DFT results

Compound; System; Functional; Remark; Result
amorphous In-Zn mixed oxide with a molar In-to-Zn ratio of 2:1; In atom (bonded to 6 O at 2.12 to 2.53 Å), defect-free, melt-quenched sample 6; r2SCAN; "such values missed their lab check, which had only other elements; a learned potential made the glass"; "indium-115 quadrupolar coupling C_Q 202 MHz; asymmetry parameter η of the electric field gradient tensor 0.85"
amorphous In-Ga mixed oxide with a molar In-to-Ga ratio of 2:1; "In atom (bonded to 6 O; 3.84 Å from the defect) at an O vacancy holding one H (charge -1; as H on metal; the missing O was bonded to 3 In and 1 Ga; nearest metals In at 1.9 Å, Ga at 2.1 Å, In at 2.1 Å, In at 2.6 Å and In at 3.3 Å)"; HSE06 on r²SCAN geometries; "such values missed their lab check, which had only other elements; a learned potential made the glass; the structure isn't a minimum in HSE06; it may ionize in a larger cell; metals trap two of the electrons, and in HSE06 such forms are almost never as stable as charge +1"; indium-115 quadrupolar coupling C_Q 257 MHz
amorphous indium gallium zinc oxide with an atomic ratio of In:Ga:Zn = 3:2:1; In atom (bonded to 6 O at 2.12 to 2.64 Å), defect-free, melt-quenched sample 8; HSE06 on r²SCAN geometries; "such values missed their lab check, which had only other elements; a learned potential made the glass"; indium-115 quadrupolar coupling C_Q 217 MHz